Ba1 F6 Mg2 [P-3m1] / PET-MAD-S 1.6+D3(BJ) (machine-learned potential) / heat of formation: -3.77 eV per atom